Calculations on the migration of a substitutional Ag impurity atom into a neighboring V_W in cubic tungsten (W) in Im-3m, No. 229 (2.74 Å jump with fractional vector 0.5, 0.5, 0.5) with PBEsol (remark: not checked against measurements) yield an energy barrier of 0.62 eV. With RPBE, we obtain for the migration of a substitutional Si impurity atom into a neighboring V_Cu in cubic copper (Cu) in Fm-3m, No. 225 (2.53 Å jump with fractional vector 0, 0.5, 0.5) (remark: not checked against measurements) an energy barrier of 0.62 eV. With RPBE, we obtain for the jump of one host Al atom into a neighboring Al vacancy in Al3Ni in Pnma (2.78 Å jump with fractional vector 0.16, 0.19, 0.45, from the 4c Al site to the 8d Al site) (remark: not checked against measurements) an energy barrier of 0.44 eV and an energy barrier of the reverse jump of 0.50 eV. Calculations on the migration of a lattice Pd atom into a neighboring V_Pd site in hexagonal palladium silicide (Pd2Si) in P-62m, No. 189 (2.85 Å jump with fractional vector 0.26, 0.39, 0.5, from the 3f Pd site to the 3g Pd site) with PBEsol (remark: not checked against measurements; the crystal distorts easily, so it may depend on the cell; may depend on the cell's size; another atom leaves its site on the way) yield an energy barrier of 1.34 eV and an energy barrier of the reverse jump of 1.35 eV. Calculations on the jump of one host Re atom into a neighboring Re vacancy in Re2Al in I4/mmm (2.98 Å jump with fractional vector -1, 0, 0) with r²SCAN (remark: not checked against measurements) yield an energy barrier of 5.35 eV. With RPBE, we obtain for the migration of a substitutional Ni impurity atom into a neighboring V_Mo in cubic molybdenum (Mo) in Im-3m, No. 229 (2.73 Å jump with fractional vector 0.5, 0.5, 0.5) (remark: not checked against measurements) an energy barrier of 0.61 eV. Calculations on the migration of a substitutional W impurity atom into a neighboring V_Au in cubic gold (Au) in Fm-3m, No. 225 (2.92 Å jump with fractional vector 0, 0.5, 0.5) with PBEsol (remark: not checked against measurements; sensitive to the k-points; not relaxed in its magnetic state; may depend on the cell's size) yield an energy barrier of 1.54 eV. Calculations on the migration of a substitutional Ge impurity atom into a neighboring V_Ru in hexagonal ruthenium (Ru) in P6_3/mmc, No. 194 (2.7 Å jump with fractional vector 1, 1, 0) with r²SCAN (remark: not checked against measurements) yield an energy barrier of 0.54 eV. With PBEsol, we obtain for the migration of a substitutional Cr impurity atom into a neighboring V_Ir in cubic iridium (Ir) in Fm-3m, No. 225 (2.72 Å jump with fractional vector 0, 0.5, 0.5) (remark: not checked against measurements) an energy barrier of 1.96 eV. With r²SCAN, we obtain for the jump of one host Mo atom into a neighboring Mo vacancy in Mo3Si in Pm-3n (2.44 Å jump with fractional vector 0, 0, 0.5) (remark: not checked against measurements) an energy barrier of 1.43 eV. Calculations on the migration of a lattice Al atom into a neighboring V_Al site in cubic platinum dialuminide (PtAl2) in Fm-3m, No. 225 (2.95 Å jump with fractional vector 0, 0, 0.5) with RPBE (remark: not checked against measurements) yield an energy barrier of 0.92 eV. With r²SCAN, we obtain for the migration of a lattice Au atom into a neighboring V_Au site in monoclinic AlAu in P2_1/m, No. 11 (2.96 Å jump with fractional vector 0.38, -0.5, 0.04, from the 2e Au site whose nearest neighbor is Al at 2.61 Å to an equivalent one, cell with β = 92°) (remark: not checked against measurements) an energy barrier of 0.98 eV. Calculations on the migration of a lattice Al atom into a neighboring V_Al site in monoclinic Mo3Al8 in C2/m, No. 12 (2.71 Å jump with fractional vector 0.26, 0, -0.08, from the 4i Al site whose nearest neighbor is Al at 2.68 Å to an equivalent one, cell with β = 101°) with PBEsol (remark: not checked against measurements) yield an energy barrier of 0.43 eV. With r²SCAN, we obtain for the migration of a substitutional Pd impurity atom into a neighboring V_Rh in cubic rhodium metal (Rh) in Fm-3m, No. 225 (2.69 Å jump with fractional vector 0, 0.5, 0.5) (remark: not checked against measurements) an energy barrier of 1.34 eV. With RPBE, we obtain for the migration of a lattice Al atom into a neighboring V_Al site in tetragonal titanium trialuminide (Al3Ti) in I4/mmm, No. 139 (2.71 Å jump with fractional vector -0.5, -0.5, 0, from the 4d Al site to an equivalent one, D022 structure) (remark: not checked against measurements) an energy barrier of 0.50 eV. With PBEsol, we obtain for the migration of a substitutional Hf impurity atom into a neighboring V_Nb in cubic niobium (Nb) in Im-3m, No. 229 (2.86 Å jump with fractional vector 0.5, 0.5, 0.5) (remark: not checked against measurements) an energy barrier of 0.43 eV. With RPBE, we obtain for the migration of a lattice Al atom into a neighboring V_Al site in orthorhombic Al3Ni5 in Cmmm, No. 65 (3.28 Å jump with fractional vector 0, -0.44, 0, from the 4j Al site to an equivalent one, with the a axis shorter than b) (remark: not checked against measurements) an energy barrier of 2.75 eV. Calculations on the migration of a lattice Si atom into a neighboring V_Si site in orthorhombic dinickel silicide (Ni2Si) in Pnma, No. 62 (3.2 Å jump with fractional vector 0.42, -0.5, -0.23) with r²SCAN (remark: not checked against measurements) yield an energy barrier of 2.73 eV. Calculations on the migration of a substitutional Zr impurity atom into a neighboring V_Al in cubic aluminum (Al) in Fm-3m, No. 225 (2.83 Å jump with fractional vector 0, 0.5, 0.5) with RPBE (remark: not checked against measurements) yield an energy barrier of 0.93 eV.